Computed values

## (110) anatase-type zirconia surface, film thickness 4.2 Å
DFT-PBE results
IP: 5.3 eV

## orthorhombic CaO₄Zn₃ (Amm2)
HSE06@PBE results
theoretical widest band gap in the vicinity of the Fermi level: 2.893 eV
theoretical energy of the lowest unoccupied state relative to the highest occupied state: 2.893 eV